| Formula | Symmetry | Method | Aggregate shear-wave velocity VS [km/s] | θD from elastic constants [K] |
|---|---|---|---|---|
| trigonal ordered In₀.₂₅Al₀.₇₅Sb₀.₂₅As₀.₇₅ | P3m1, no. 156 | DFT-PBEsol | 2.671 | 300.7 |